Ag3 Bi3 S8 Ti1 (R$\bar{3}$m, No. 166), electrons
functional: HSE06 + SOC
Seebeck coefficient at 300 K (doping 1e+18 per cm³): -460 μV/K
Seebeck coefficient at 300 K (doping 1e+19 per cm³): -273 μV/K
Seebeck coefficient at 300 K (doping 1e+20 per cm³): -151 μV/K
Seebeck coefficient at 300 K (doping 1e+21 per cm³): -96 μV/K

AgBiMo2O8 (I-4), electrons
functional: HSE06 + SOC
Seebeck coefficient at 300 K (doping 1e+18 per cm³): -602 μV/K
Seebeck coefficient at 300 K (doping 1e+19 per cm³): -404 μV/K
Seebeck coefficient at 300 K (doping 1e+20 per cm³): -215 μV/K
Seebeck coefficient at 300 K (doping 1e+21 per cm³): -73 μV/K

bismuth orthoniobate (C2/c, No. 15), holes
functional: HSE06 + SOC
Seebeck coefficient at 300 K (doping 1e+18 per cm³): 582 μV/K
Seebeck coefficient at 300 K (doping 1e+19 per cm³): 386 μV/K
Seebeck coefficient at 300 K (doping 1e+20 per cm³): 205 μV/K
Seebeck coefficient at 300 K (doping 1e+21 per cm³): 65 μV/K

Ga4 Mg1 Yb1 (P$\bar{6}$m2, No. 187), electrons
functional: HSE06 + SOC
Seebeck coefficient at 300 K (doping 1e+18 per cm³): -10 μV/K
Seebeck coefficient at 300 K (doping 1e+19 per cm³): -10 μV/K
Seebeck coefficient at 300 K (doping 1e+20 per cm³): -9 μV/K
Seebeck coefficient at 300 K (doping 1e+21 per cm³): -8 μV/K

Ca1 O8 Sn1 V2 (C2/m, No. 12), holes
functional: r²SCAN + SOC
Seebeck coefficient at 300 K (doping 1e+18 per cm³): 616 μV/K
Seebeck coefficient at 300 K (doping 1e+19 per cm³): 418 μV/K
Seebeck coefficient at 300 K (doping 1e+20 per cm³): 228 μV/K
Seebeck coefficient at 300 K (doping 1e+21 per cm³): 85 μV/K

CaSc2Se4 (P2/m), electrons
functional: HSE06 + SOC
Seebeck coefficient at 300 K (doping 1e+18 per cm³): -451 μV/K
Seebeck coefficient at 300 K (doping 1e+19 per cm³): -259 μV/K
Seebeck coefficient at 300 K (doping 1e+20 per cm³): -108 μV/K
Seebeck coefficient at 300 K (doping 1e+21 per cm³): -36 μV/K

La2 Mg1 S5 Zn1 (Cmc2$_1$, No. 36), electrons
functional: HSE06 + SOC
Seebeck coefficient at 300 K (doping 1e+18 per cm³): -442 μV/K
Seebeck coefficient at 300 K (doping 1e+19 per cm³): -247 μV/K
Seebeck coefficient at 300 K (doping 1e+20 per cm³): -86 μV/K

Ge1 Ru2 Ti1 (Fm$\bar{3}$m, No. 225), electrons
functional: r²SCAN + SOC
remark: The undoped crystal's own electrons and holes change the coefficient by 10 μV/K or more up to 10¹⁹ per cm³ at 300 K, up to 10²⁰ at 600 K and up to 10²¹ at 900 K, and the second set's often at heavier doping and lower temperature too. Those values, of which some even have their sign reversed, hang on the gap, and on giving electrons and holes the same relaxation time. HSE06 gives these bands a gap of 0.69 eV
Seebeck coefficient at 300 K (doping 1e+18 per cm³): 53 μV/K
Seebeck coefficient at 300 K (doping 1e+19 per cm³): -160 μV/K
Seebeck coefficient at 300 K (doping 1e+20 per cm³): -130 μV/K
Seebeck coefficient at 300 K (doping 1e+21 per cm³): -78 μV/K